Computed values

According to r2SCAN+rVV10, Ba2GdInS5 (space group Cmc2_1) has a band centre from the valence band top (filled shells, In 5s) of -6.08 eV, an electrons per atom (filled shells, In 5p) of 1.6, an electrons per atom (filled shells, S 3p) of 5.0 and a band centre from the valence band top (filled shells, S 3p) of -1.46 eV.

At the r2SCAN+rVV10 level, Rb2SeBr2Cl4 (space group I4/mmm) shows a band centre from the valence band top (filled shells, Cl 3p) of -1.89 eV.